Simulation summary

hexagonal MoTe₂(0001)/monoclinic ZnV₂O₆(201) junction by r2SCAN+rVV10 → separation work 0.297 J/m^2, shortest film–substrate distance 3.02 Å, dipole potential step across the interface -1.24 eV
F-43m TbNiSb(100) on Fm-3m MnO(100) by r2SCAN+rVV10 → separation work 1.26 J/m^2, shortest film–substrate distance 1.89 Å, dipole potential step across the interface 0.305 eV
pyrochlore La₂Hf₂O₇ by r2SCAN → energy liberated by reaction with solid Al 0.37 eV per Al atom, first-stage gravimetric Al uptake capacity 18.1 %
TiC(100)/ML TiS₃ by r2SCAN+rVV10 with HSE06 band edges (remark: this method failed a lab check: a barrier's change between two contacts, against spectra) → Schottky barrier to the conduction band 0.232 eV, Schottky barrier to the valence band 0.883 eV
Fm-3m HfO2(111) on P63/mmc Na3Sb(0001) by r2SCAN+rVV10 with HSE06 band edges → valence band offset Ev(film) − Ev(substrate) -4.61 eV, conduction band offset Ec(film) − Ec(substrate) -0.0665 eV
In₃AsP₂ (Cc) by r2SCAN+rVV10 → formation energy -0.4 eV atom⁻¹
Cmcm TiSi2(010) on R-3c Ga2O3(0001) by r2SCAN+rVV10 (remark: this method failed a lab check: work of separation) → separation work 1.82 J/m^2
cubic Si(110) covered by cubic CaTe(100), fit 4 by r2SCAN+rVV10 with HSE06 band edges → valence band offset Ev(film) − Ev(substrate) -1.20 eV, conduction band offset Ec(film) − Ec(substrate) -0.295 eV
Fm-3m Cu(111) on R3c LiTaO3(11-20) by r2SCAN+rVV10 (remark: this method failed a lab check: work of separation) → separation work 0.960 J/m^2
interface of Zn₀.₈₇₅Cd₀.₀₆₂₅Mg₀.₀₆₂₅Se with Zn₀.₃₇₅Hg₀.₆₂₅S, pseudomorphic on GaAs(001) by HSE06+SOC → conduction band offset Ec(second layer) − Ec(first layer) -1.18 eV, valence band offset Ev(first layer) − Ev(second layer) 0.115 eV, theoretical bandgap of the first layer 2.28 eV, theoretical bandgap of the second layer 1.21 eV
orthorhombic Ca₃VN₃(100) covered by cubic BN(110), fit 2 by r2SCAN+rVV10 with HSE06 band edges → valence band offset Ev(film) − Ev(substrate) -3.68 eV, conduction band offset Ec(film) − Ec(substrate) 0.202 eV
trigonal GaPO₄(101̄2)/trigonal SiO₂(101̄1) junction, fit 2 by r2SCAN+rVV10 → shortest film–substrate distance 1.65 Å